DFT results

Compound & System & Theory & Remark & non-dissociative adsorption energy (negative if bound) [eV] \\
\hline
methylated amorphous SiO2 (a model of SiOCH), with 2.8 Si-CH3 and 1.4 OH per nm² & dicobalt hexacarbonyl tert-butylacetylene adsorbed on a full inhibitor layer of (dimethylamino)trimethylsilane (bound by SiMe3(NMe2) + H* → SiC3H9* + C2H7N; 0.7 per nm²), 1.45 nm² cell & HSE06-D3(BJ)//r2SCAN+rVV10 & not checked against measurements; one patch of a glass that a learned potential made; the slab may have a lower form & -0.84 \\
W(110) with a (2×1) array of threefold-coordinated O adatoms at a coverage of 0.5 ML & tricarbonyl(trimethylenemethane)ruthenium adsorbed on a full inhibitor layer of aniline (bound by aniline → C6H6N* + ½ H2; 3.5 per nm²), less one molecule per cell,, in-plane cell area 1.70 nm² & rev-vdW-DF2//r2SCAN+rVV10 & not checked against measurements & -0.82 \\
bare (111) face of copper & bis(cyclopentadienyl)dimethylhafnium adsorbed on a full inhibitor layer of pyridine (bound by pyridine → C5H4N* + ½ H2; 4.7 per nm²), in-plane cell area 1.48 nm² & rev-vdW-DF2//r2SCAN+rVV10 & not checked against measurements & -0.54 \\
bare (111) face of platinum & tris(acetylacetonato)ruthenium adsorbed, in-plane cell area 1.67 nm² & r2SCAN+rVV10 & its electronic state is in doubt; the adsorbed molecule has a nearly broken bond & -3.05 \\
bare (110) face of molybdenum & MoCl5 adsorbed on a full inhibitor layer of FC6H4NH2 (bound by FC6H4NH2 → C6H5NF* + ½ H2; 2.6 per nm²), in-plane cell area 1.54 nm² & r2SCAN+rVV10 & not checked against measurements; the adsorbed precursor is ionized, so this holds only at about one per cell & -2.01 \\
amorphous HfO2 with 6.7 OH per nm² & MoCl5 adsorbed on a full inhibitor layer of bis(dimethylamino)dimethylsilane (bound by SiMe2(NMe2)2 + H* → SiC4H12N* + C2H7N; 1.7 per nm²), less one molecule per cell,, 1.19 nm² cell & rev-vdW-DF2//r2SCAN+rVV10 & not checked against measurements; its electronic state is in doubt; one patch of a glass that a learned potential made & -0.74 \\
bare (0001) face of ruthenium & TiBr4 adsorbed on a full inhibitor layer of aniline (bound by aniline → C6H6N* + ½ H2; 1.9 per nm²), in-plane cell area 1.57 nm² & optB88-vdW//r2SCAN+rVV10 & not checked against measurements & -1.42 \\
bare TiN(100) & H2 adsorbed on a full inhibitor layer of thiophene (bound by thiophene → C4H3S* + ½ H2; 3.9 per nm²), 1.78 nm² cell & optB88-vdW//r2SCAN+rVV10 & r2SCAN+rVV10 missed its lab check on layers' densities and losses & -0.20 \\
θ-TaN(0001) surface with NH at full coverage in place of the next N layer & MoCl5 adsorbed, in-plane cell area 0.89 nm² & optB88-vdW//r2SCAN+rVV10 & not checked against measurements; crowded by its periodic images; includes a change of the surface's moments; its electronic state is in doubt; the adsorbed molecule is an ion & -1.69 \\
bare (0001) face of cobalt & bis(cyclopentadienyl)cobalt adsorbed on a full inhibitor layer of acetic acid (bound by AcOH → C2H3O2* + ½ H2; 6.8 per nm²), in-plane cell area 1.47 nm² & r2SCAN+rVV10 & not checked against measurements & -0.35 \\
(2×1)-reconstructed Si(100) with each dimer capped by one NH$_{2}$ and one H (NH$_{2}$ groups all on the same side of the row) & tricarbonyl(trimethylenemethane)ruthenium adsorbed on a full inhibitor layer of butanethiol (bound by BuSH + NH2* → C4H9S* + NH3; 3.4 per nm²), less one molecule per cell,, in-plane cell area 1.18 nm² & rev-vdW-DF2//r2SCAN+rVV10 & not checked against measurements & -0.55 \\
disordered RuO$_{2}$ adlayer on Ru(0001) with surface OH coverage of 3.8 per nm² (model of native RuOx on Ru) & MoCl5 adsorbed on a full inhibitor layer of acetylacetone (enol) (bound by Hacac + OH* → C5H7O2* + H2O; 2.5 per nm²), in-plane cell area 1.57 nm² & optB88-vdW//r2SCAN+rVV10 & not checked against measurements; includes a rearrangement of the surface; its electronic state is in doubt; one patch of a glass that a learned potential made & -1.84 \\
AlN(0001), with NH2 on three in four of the top Al atoms and NH3 on the rest, carrying the product of Ru(PhEt)(Et-chd) → Ru(PhEt)* + Et-chd & H2 adsorbed, in-plane cell area 1.00 nm² & rev-vdW-DF2//r2SCAN+rVV10 & not checked against measurements; includes a rearrangement of the surface; the polar slab has an unscreened field; the precursor's own reaction is doubtful & -0.15 \\
amorphous Al$_{2}$O$_{3}$ surface with an OH density of 7.2 nm⁻² & trimethylindium adsorbed on a full inhibitor layer of (dimethylamino)trimethylsilane (bound by SiMe3(NMe2) + H* → SiC3H9* + C2H7N; 2.7 per nm²), in-plane cell area 1.11 nm² & optB88-vdW//r2SCAN+rVV10 & not checked against measurements; one patch of a glass that a learned potential made; the slab has a lower form & -0.83 \\
hydroxylated hexagonal La2O3(0001), with 10.0 OH per nm² & tricarbonyl(trimethylenemethane)ruthenium adsorbed on a full inhibitor layer of aniline (bound by aniline + OH* → C6H6N* + H2O; 3.3 per nm²), 1.20 nm² cell & rev-vdW-DF2//r2SCAN+rVV10 & not checked against measurements; includes a rearrangement of the surface; the slab has a lower form; the surface has many forms, and lower ones may exist & -0.63 \\
bare CoSi2(111), ending in a Si-Co-Si trilayer & MoO2Cl2 adsorbed on a full inhibitor layer of (dimethylamino)trimethylsilane (bound by SiMe3(NMe2) → SiC5H14N* + H*; 2.7 per nm²), less one molecule per cell,, 1.10 nm² cell & rev-vdW-DF2//r2SCAN+rVV10 & not checked against measurements & -2.28 \\
Si0.5Ge0.5(100)-(2×1), with one H on each dimer atom & B2H6 adsorbed, 1.22 nm² cell & r2SCAN+rVV10 & not checked against measurements; one random arrangement of the alloy & -0.20 \\
amorphous WO$_{3}$ with a surface OH density of 4.1 per nm², a proxy for native tungsten oxide, with the product of O-H* + MoCl$_{5}$ → O-MoCl$_{4}$* + HCl in place & H2 adsorbed, in-plane cell area 1.46 nm² & HSE06-D3(BJ)//r2SCAN+rVV10 & not checked against measurements; one patch of a glass that a learned potential made; the precursor's own reaction is doubtful & -0.05 \\
bare (110) face of tantalum & (dimethylamino)trimethylsilane adsorbed, in-plane cell area 1.23 nm² & RPBE//r2SCAN+rVV10 & not checked against measurements & 0.39 \\
hydroxylated wurtzite ZnO(0001), with 5.6 bridging OH per nm² & HfCl4 adsorbed on a full inhibitor layer of (dimethylamino)trimethylsilane (bound by SiMe3(NMe2) + H* → SiC3H9* + C2H7N; 2.8 per nm²), 1.44 nm² cell & HSE06-D3(BJ)//r2SCAN+rVV10 & not checked against measurements; it binds more strongly between the inhibitors; the polar slab has an unscreened field & -0.43 \\
O-MoOCl$_{3}$* product of O-H* + MoOCl$_{4}$ → O-MoOCl$_{3}$* + HCl on hydroxylated monoclinic ZrO$_{2}$($\bar{1}$11) with 4.5 bridging OH/nm² & H2 adsorbed, in-plane cell area 1.33 nm² & optB88-vdW//r2SCAN+rVV10 & not checked against measurements & -0.18 \\